Calculated properties

Pb1 S1 Sn1 Te1 in #6, 4/4 superlattice
functional: DFT-PBE
⟨d_NN⟩ for Pb: 2.825 angstrom
⟨d_NN⟩ for Sn: 2.710 angstrom